We ran HSE06 hybrid DFT on GeC [P63/mmc] (-2.4% uniaxial strain along [0001]) and found that its calculated smallest valence-to-conduction band gap at the same k-point is 1.037 eV.
When MgWN2 [P63/mmc] is calculated with HSE06 hybrid DFT, the calculated smallest valence-to-conduction band gap at the same k-point is 2.444 eV, the hole effective mass m$_h$* harmonically averaged over directions is 0.354 m0, the polycrystalline shear modulus in the Voigt-Reuss-Hill approximation is 220.1 GPa, the Hill Young's modulus E$_H$ is 526.1 GPa, the single-crystal elastic constant C11 is 648.4 GPa and the single-crystal elastic constant C12 is 179.0 GPa.
When NbOBr3 [Aem2] is calculated with LDA+U, the calculated smallest valence-to-conduction band gap at the same k-point is 1.865 eV.
We ran DFT-LDA on C$_{18}$H$_{16}$N$_4$O$_2$ [P$\bar{1}$] (at 4 GPa) and found that its calculated smallest valence-to-conduction band gap at the same k-point is 1.520 eV.